Crystal & System & Functional & Remark & Result \\
\hline
isolated slab with 6 metal-atom layers built from bulk P21/c HfO$_2$ in the (-111) orientation & with 2 H2O taken up on each face, doped with 1 Ti for Hf per 44 Å² cell, dopants in the second cation layer & LDA on r2SCAN+rVV10 geometries & not checked against measurements; sensitive to the arrangement of H & Δ(E$_{vac}$,near − E$_{vac}$,far) on doping (faces near to and far from the dopants) 0.20 eV \\
freestanding Hf$_{0.5}$Zr$_{0.5}$O$_2$ membrane with (001) faces and 6 cation layers, derived from the polar oIII polymorph (Pca2_1) & polar c axis, alternate Hf and Zr layers, 1 × 2 in-plane cell, OH⁻/H⁺ passivation (2 of each, OH⁻ on the positive face, H⁺ on the negative face), 2 Nd-for-Hf substitution and 1 O vacancy per 53 Å² cell, dopants in the outermost cation plane at the negative face & LDA on r2SCAN+rVV10 geometries & not checked against measurements; sensitive to the arrangement of H & doping-induced change in the vacuum level difference (positive polar surface minus negative polar surface) 0.39 eV \\
isolated slab with 6 metal-atom layers built from bulk P21/c Hf$_{0.5}$Zr$_{0.5}$O$_2$ in the (-111) orientation & Hf and Zr in alternate planes, with 2 H2O taken up on each face, doped with 2 Y for Hf and 1 O vacancy per 44 Å² cell, dopants in the second cation layer at the face with the higher vacuum level before doping & r2SCAN on r2SCAN+rVV10 geometries & not checked against measurements; sensitive to the arrangement of H & doping-induced change in the work function difference between faces (initially higher vacuum-level face minus initially lower) -0.14 eV \\
freestanding ZrO$_2$ membrane with (001) faces and 6 cation layers, derived from the polar oIII polymorph (Pca2_1) & polar axis c, 1×2 cell, with 2 × (OH⁻ added on the positive face and H⁺ added on the negative face), doped with 1 La for Zr and 1 interstitial H per 53 Å² cell, dopants in the middle layers & LDA on r2SCAN+rVV10 geometries & not checked against measurements; includes a rearrangement of a face; sensitive to the arrangement of H; its sign can depend on which middle layer the dopants took & doping-induced change in the vacuum level difference (positive polar surface minus negative polar surface) -1.04 eV \\
freestanding ZrO$_2$ membrane with (001) faces and 6 cation layers, derived from the polar oIII polymorph (Pca2_1) & polar c axis, 1 × 2 in-plane cell, 2 OH⁻/H⁺ pairs (OH⁻ added to the positive face, H⁺ to the negative face), Ta_Zr and N_O co-doping at 1 and 1 per 53 Å² cell, dopants at the negative face in its outermost cation layer & r2SCAN on r2SCAN+rVV10 geometries & not checked against measurements; sensitive to the arrangement of H & doping-induced change in the vacuum level difference (positive polar surface minus negative polar surface) -1.14 eV \\
freestanding (0001)-oriented film of wurtzite AlN (P63mc, 7 cation layers thick) & 2×2 cell, 3 OH⁻ on the positive face and 3 H⁺ on the negative face, 1 Y substituting Al per 33 Å² cell, dopants in the middle layers & r2SCAN on r2SCAN+rVV10 geometries & not checked against measurements; sensitive to the arrangement of H; its sign can depend on which middle layer the dopants took & doping-induced change in the vacuum level difference (positive polar surface minus negative polar surface) -0.20 eV \\
a free-standing (111) film of 6 cation layers cut from polar orthorhombic (Pca21) Hf0.5Zr0.5O2 & polar axis c, Hf and Zr in alternate planes, with 1 × (OH⁻ added on the positive face and H⁺ added on the negative face), doped with 1 Sr for Hf and 1 O vacancy per 45 Å² cell, dopants in the outermost cation layer at the polarization's negative face & PBEsol on r2SCAN+rVV10 geometries & not checked against measurements; includes a lasting rearrangement of the host; sensitive to the arrangement of H & doping-induced change in the vacuum level difference (positive polar surface minus negative polar surface) 0.76 eV \\
freestanding Hf$_{0.5}$Zr$_{0.5}$O$_2$ membrane with (001) faces and 6 cation layers, derived from the polar oIII polymorph (Pca2_1) & polar along c, Hf and Zr alternating plane by plane, 1×2 supercell, 2 OH⁻ added to the positive end and 2 H⁺ added to the negative end of the polarization, 1 Zn replacing Hf and 1 missing O per 53 Å² cell, dopants placed in the middle layers & r2SCAN+rVV10 & not checked against measurements; the doped film is only metastable; includes a rearrangement of a face; sensitive to the arrangement of H; its sign can depend on which middle layer the dopants took & doping-induced change in the vacuum level difference (positive polar surface minus negative polar surface) -0.33 eV \\
freestanding HfO$_2$ membrane with (001) faces and 6 cation layers, derived from the polar oIII polymorph (Pca2_1) & polar axis along c, 1×2 supercell (52 Å²) with 2 OH⁻ adsorbed on the positive surface and 2 H⁺ on the negative surface, 2 Lu substituting for Hf and 1 oxygen vacancy, dopants in the outermost cation layer of the negative polar surface & r2SCAN+rVV10 & not checked against measurements; sensitive to the arrangement of H & doping-induced change in the vacuum level difference (positive polar surface minus negative polar surface) -0.94 eV \\
freestanding ZrO$_2$ membrane with (001) faces and 6 cation layers, derived from the polar oIII polymorph (Pca2_1) & polar axis along c, 1×2 supercell (53 Å²) with 2 OH⁻ adsorbed on the positive surface and 2 H⁺ on the negative surface, 2 Nd substituting for Zr and 1 oxygen vacancy, dopants in the outermost cation layer of the negative polar surface & LDA on r2SCAN+rVV10 geometries & not checked against measurements; sensitive to the arrangement of H & doping-induced change in the vacuum level difference (positive polar surface minus negative polar surface) -0.20 eV \\
isolated slab with 6 metal-atom layers built from bulk P21/c ZrO$_2$ in the (-111) orientation & 2 H$_2$O per face per 44 Å² cell, 2 Y_Zr and 1 O vacancy, surface-layer dopants & PBEsol on r2SCAN+rVV10 geometries & not checked against measurements; sensitive to the arrangement of H & Δ(E$_{vac}$,near − E$_{vac}$,far) on doping (faces near to and far from the dopants) -1.40 eV \\
freestanding Hf$_{0.5}$Zr$_{0.5}$O$_2$ membrane with (111) faces and 6 cation layers, derived from the polar oIII polymorph (Pca2_1) & polar axis c, Hf and Zr in alternate planes, with 1 × (OH⁻ added on the positive face and H⁺ added on the negative face), doped with 1 La for Hf and 1 interstitial H per 45 Å² cell, dopants in the outermost cation layer at the polarization's negative face & r2SCAN+rVV10 & not checked against measurements; sensitive to the arrangement of H & doping-induced change in the vacuum level difference (positive polar surface minus negative polar surface) 1.01 eV \\